Calculated properties

According to LDA, HfSn3Zr4S16 [C2/m] (remark: doubtful: it includes the strain energy of another functional's geometry) has a formation energy of -1.19 eV atom⁻¹.